DFT results

| Crystal | Symmetry | Functional | Remark | Formation energy referenced to the P4/nmm phases of LiTiPtGa and LiTiPtAl [meV per atom] |
|---|---|---|---|---|
| tetragonal AlGa3Li4Pt4Ti4 | I4mm | PBEsol | doubtful: the cell and its end members may not have kept one structure | 0.989 |